1. amorphous InGaZnO4 of low density (5.53 g/cm³), 24 In atoms, defect-free, quenched sample 8: r²SCAN (remark: not checked against measurements; a learned potential made the glass) site-to-site standard deviation of the initial-state indium 1s core-level shift 0.31 eV, minimum minus mean In 1s binding energy in the initial-state approximation -0.69 eV, largest upward shift of the In 1s core-level binding energy from its site-averaged value (initial-state model) 0.53 eV